Simulation summary

r2SCAN run on C5Hf3TiW (space group #8) finished: energy of formation = -0.82 eV/atom